Ca6Ge2SO [C2/m, No. 12] was studied in PBEsol, where its mean nearest-neighbour (NN) distance of oxygen for a coordination number of 6 equals 2.391 Å and its mean nearest-neighbour (NN) distance of sulfur for a coordination number of 6 equals 2.651 Å.